Computed values

compound  space group  system  functional  remark  surface energy [J/m²]
hexagonal Ti₄CuGaN₂  P6̄m2  (112̄0) slab, 4.4 Å thin film  GGA-PBEsol  -  2.31
monoclinic Ti₄CO₅  C2/m  (100) slab, 12.2 Å thin film  LDA+U  doubtful: it includes the strain energy of another functional's geometry  0.93
tetragonal WTi₃C₄  I4/mmm  (100) slab, 10.7 Å thin film  r²SCAN  -  1.61
YZr2N3  I4/mmm  (001) surface, 13.9 Å film  r²SCAN+D3(BJ)  -  2.05
hexagonal Mg₃Ru₂PtSn₃  P6̄2m  (101̄0) slab, 6.5 Å thin film  HSE  doubtful: it includes the strain energy of another functional's geometry  1.31
TaV2Ge6  C222  (001) surface, 6.6 Å film  HSE  doubtful: it includes the strain energy of another functional's geometry  1.32
trigonal Si₃CGe₂  P3m1  (112̄0) slab, 5.5 Å thin film  PET-OMAD-S (machine-learned potential)  -  0.85
monoclinic Y₅TeSe₅  C2/m  (100) slab, 12.2 Å thin film  r²SCAN+SOC  doubtful: it includes the strain energy of another functional's geometry  1.24
orthorhombic SrMg₄Ga₂  Cmmm  (100) slab, 9.0 Å thin film  PET-OMAD-S (machine-learned potential)  -  0.79
monoclinic CdZn₂O₃  Cc  (010) slab, 15.1 Å thin film  r²SCAN+D4  -  1.20
monoclinic RhPt₂Pd₈  C2/m  (110) slab, 11.2 Å thin film  GGA-PBEsol  -  2.17
trigonal Cu₄Al  P3̄m1  (101̄0) slab, 9.1 Å thin film  vdW-DF3-opt1  doubtful: it includes the strain energy of another functional's geometry  1.31
CaPtSi  P213  (001) surface, 6.3 Å film  SevenNet-0 (machine-learned potential)  -  0.97
orthorhombic VCr₂  Cmcm  (010) slab, 6.1 Å thin film  DFT-LDA  doubtful: it includes the strain energy of another functional's geometry  3.68
rhombohedral LaPdAuAg  R3m  (112̄0) slab, 11.5 Å thin film  TM  doubtful: it includes the strain energy of another functional's geometry  1.24
AmP  Fm-3m  (001) surface, 11.3 Å film  PBEsol+SOC  -  0.97
rhombohedral KRhTe₂  R3m  (112̄0) slab, 6.1 Å thin film  HSE  doubtful: it includes the strain energy of another functional's geometry  0.57
monoclinic K₂HgTe₂  C2/m  (110) slab, 14.6 Å thin film  MS-PBEl  doubtful: it includes the strain energy of another functional's geometry  0.16
tetragonal Mg₂Zr₂Zn  I4/mmm  (101) slab, 9.3 Å thin film  r²SCAN+D3(BJ)  -  1.91
lithium azide (LiN₃)  -  (010) slab, 6.6 Å thin film  r²SCAN+rVV10  -  0.35
Mn2Fe  C2/m  (100) surface, 17.3 Å film  MACE-MPA-0 (machine-learned potential)  -  2.71
orthorhombic Zr₃CP  Cmcm  (100) slab, 5.2 Å thin film  vdW-DF3-opt2  doubtful: it includes the strain energy of another functional's geometry  2.65
orthorhombic V₂TiO₅  Cmcm  (001) slab, 14.6 Å thin film  GGA-PBEsol  -  1.18
monoclinic K₂MgGeS₄  C2  (100) slab, 10.6 Å thin film  r²SCAN+D3(BJ)  -  0.47
orthorhombic Zr₂TiN  Immm  (010) slab, 6.1 Å thin film  PET-OMAD-S (machine-learned potential)  -  1.75
tetragonal CuAu₅Sn₄  I4  (110) slab, 5.9 Å thin film  PET-MAD-S 1.6 (machine-learned potential)  -  0.54
KAuCl2  C2/m  (100) surface, 16.3 Å film  GGA-PBEsol  -  0.06
RuIrCo3  Imm2  (010) surface, 3.5 Å film  vdW-DF-cx  doubtful: it includes the strain energy of another functional's geometry  3.38
monoclinic WPt₃Ni  C2/c  (010) slab, 13.7 Å thin film  r²SCAN  -  2.38
half-Heusler YbPdBi  -  (110) slab, 9.4 Å thin film  MACE-MPA-0 (machine-learned potential)  -  0.82
tetragonal CdSn₄Se₅  I4/m  (100) slab, 4.7 Å thin film  WC  doubtful: it includes the strain energy of another functional's geometry  0.47
orthorhombic TaPt₅  Cmmm  (010) slab, 11.8 Å thin film  HSE  doubtful: it includes the strain energy of another functional's geometry  1.64